{"formula": "orthorhombic ZrAu3", "sg": "Pmmn", "xc": "AM05", "near-Fermi-level density of states (DOS, window half-width ≈ 0.2 eV) [states/eV per atom]": 0.503}
{"formula": "hexagonal Ga2AsTe", "sg": "P6_3/mmc", "xc": "MS0", "remark": "doubtful", "near-Fermi-level density of states (DOS, window half-width ≈ 0.2 eV) [states/eV per atom]": 0.386}
{"formula": "tetragonal Pd4Au5", "sg": "I4/mmm", "xc": "r²SCAN", "near-Fermi-level density of states (DOS, window half-width ≈ 0.2 eV) [states/eV per atom]": 0.468}
{"formula": "tetragonal Y2Co4Si3P", "sg": "P4mm", "case": "spins antiparallel between neighbouring (001) planes", "xc": "PBEsol", "near-Fermi-level density of states (DOS, window half-width ≈ 0.2 eV) [states/eV per atom]": 0.626, "spin polarisation of the electronic states near the Fermi level [%]": 15.68, "largest local magnetic moment (spin contribution) [Bohr magnetons]": 0.319, "E − E(FM start) [meV per Co atom]": 0.00}
{"formula": "cubic MgNbCu2", "sg": "Fm-3m", "xc": "HISS", "near-Fermi-level density of states (DOS, window half-width ≈ 0.2 eV) [states/eV per atom]": 0.415, "⟨vF⟩ [10⁵ m/s]": 5.640, "G_VRH [GPa]": 62.00, "Young's modulus (Voigt–Reuss–Hill average) [GPa]": 160.4, "single-crystal elastic constant C11 [GPa]": 179.6, "single-crystal elastic constant C12 [GPa]": 105.0}
{"formula": "rhombohedral Ga5NAs3Sb", "sg": "R3m", "xc": "BEEF-vdW", "near-Fermi-level density of states (DOS, window half-width ≈ 0.2 eV) [states/eV per atom]": 0.092}
{"formula": "HfCuIn", "sg": "P-62m", "case": "+1.5% biaxial strain in the (0001) plane", "xc": "PBEsol", "near-Fermi-level density of states (DOS, window half-width ≈ 0.2 eV) [states/eV per atom]": 0.443, "E_strained − E_unstrained [meV/atom]": 3.684, "⟨σ∥⟩ (tension positive) [GPa]": 2.192}
{"formula": "trigonal Mo2SnS3Se3", "sg": "P3m1", "xc": "HSE06", "near-Fermi-level density of states (DOS, window half-width ≈ 0.2 eV) [states/eV per atom]": 0.160}
{"formula": "hexagonal MnS2", "sg": "P6_3mc", "case": "(0001)-plane biaxial strain: -2.4%", "xc": "optPBE-vdW", "near-Fermi-level density of states (DOS, window half-width ≈ 0.2 eV) [states/eV per atom]": 0.405, "spin polarisation of the electronic states near the Fermi level [%]": -20.61, "largest local magnetic moment (spin contribution) [Bohr magnetons]": 2.758, "⟨σ∥⟩ (tension positive) [GPa]": -2.353, "experimental value": "unstrained MnS2 (Pa-3): ordered moment = 5 μB (for Mn, 4.2 K)"}
{"formula": "tetragonal NbRu2Al", "sg": "P4/mmm", "case": "(100)-plane biaxial strain: -1%", "xc": "PBEsol", "near-Fermi-level density of states (DOS, window half-width ≈ 0.2 eV) [states/eV per atom]": 0.313, "⟨vF⟩ [10⁵ m/s]": 4.447, "E_strained − E_unstrained [meV/atom]": 4.320, "⟨σ∥⟩ (tension positive) [GPa]": -4.505}
{"formula": "A15 Nb3Al", "sg": "Pm-3n", "case": "under an applied pressure of 4.5 GPa", "xc": "r²SCAN", "near-Fermi-level density of states (DOS, window half-width ≈ 0.2 eV) [states/eV per atom]": 1.435}
{"formula": "tetragonal Ru2NiPdSi2", "sg": "P4/mmm", "xc": "r²SCAN", "near-Fermi-level density of states (DOS, window half-width ≈ 0.2 eV) [states/eV per atom]": 0.742, "G_VRH [GPa]": 91.64, "Young's modulus (Voigt–Reuss–Hill average) [GPa]": 241.1, "single-crystal elastic constant C11 [GPa]": 324.9, "single-crystal elastic constant C12 [GPa]": 172.7, "single-crystal elastic constant C13 [GPa]": 157.3}
{"formula": "orthorhombic Os2Fe4GaSn", "sg": "Amm2", "case": "(010)-plane biaxial strain: -2.4%", "xc": "rVV10", "near-Fermi-level density of states (DOS, window half-width ≈ 0.2 eV) [states/eV per atom]": 0.992, "spin polarisation of the electronic states near the Fermi level [%]": -25.77, "largest local magnetic moment (spin contribution) [Bohr magnetons]": 2.040}
{"formula": "tetragonal Co5Pt4", "sg": "I4/mmm", "xc": "WC", "near-Fermi-level density of states (DOS, window half-width ≈ 0.2 eV) [states/eV per atom]": 1.073, "spin polarisation of the electronic states near the Fermi level [%]": -54.16, "largest local magnetic moment (spin contribution) [Bohr magnetons]": 1.876}
{"formula": "hexagonal ReTe2", "sg": "P-6m2", "xc": "LDA (VWN)", "near-Fermi-level density of states (DOS, window half-width ≈ 0.2 eV) [states/eV per atom]": 0.790}
{"formula": "hexagonal In2S", "sg": "P6_3/mmc", "xc": "HSE06", "remark": "doubtful", "near-Fermi-level density of states (DOS, window half-width ≈ 0.2 eV) [states/eV per atom]": 0.233}